Calculated properties

DFT (PBEsol) run on orthorhombic BaSr3Hf4O12 in No. 38 finished: me* = 0.60 m_0
r2SCAN+D4 run on triclinic Zn3P2O8 in No. 2, ε_[010] = -1.5%, uniaxial finished: me* = 0.43 m_0
r2SCAN meta-GGA run on BaCdAsF in P4/nmm finished: me* = 0.25 m_0
DFT (PBEsol) run on tetragonal BaSrTi2Sn4O12 in No. 107, (001) in-plane biaxial strain of +2% (remark: doubtful) finished: me* = 0.76 m_0